{"formula": "CdZn2S3", "sg": "R3", "xc": "GGA-PBE", "calculated smallest direct gap [eV]": 1.568}
{"formula": "Rb4ZnHgCl8", "sg": "Pm", "xc": "r2SCAN+rVV10", "calculated smallest direct gap [eV]": 3.486}
{"formula": "Zn3S2Se", "sg": "I-4m2", "case": "ε_biax = -0.5% in the (001) plane", "xc": "DFT-LDA", "calculated smallest direct gap [eV]": 1.680}
{"formula": "HfSi2N4", "sg": "Cc", "case": "external pressure of 4 GPa", "xc": "optB88-vdW", "calculated smallest direct gap [eV]": 2.145}